CrGa2Sb2 (Ibam) by DFT-r2SCAN => band centre from the Fermi level (filled shells, Sb 5s) -9.48 eV, electrons per atom (filled shells, Sb 5p) 3.3, band centre from the Fermi level (filled shells, Sb 5p) -3.33 eV
Rb2PtTeSe (Imm2) by r2SCAN+rVV10 => hole mass (along a) 0.57 m_e, hole mass (along c) 1.7 m_e, hole mass (along b) 18 m_e